* the gas-phase silylation Rh(EtCp)(cod) + SiH4 → Rh(SiH3)(cod) + EtCpH, EtCpH: 1-ethylcyclopentadiene, cod: 1,5-cyclooctadiene: ωB97X-D3(BJ) Rh-Si distance (new bond, first product) 2.33 angstrom, Mayer's bond order for the new rhodium-silicon bond in the first-listed product 0.93, Hirshfeld stockholder charge on the first product's rhodium atom 0.24 e, d(H–C) of the new bond in the second product 1.11 angstrom, Mayer bond order of the new H-C bond in the second product 0.92